| crystal | space group | system | functional | surface energy [J/m2] |
|---|---|---|---|---|
| Cd₃SSe₂(100) | Imm2, No. 44 | 4.3 Å film | DFT (r2SCAN) | 0.33 |
| CdTi(100) | P4/nmm, No. 129 | 8.6 Å film | DFT-PBEsol | 1.39 |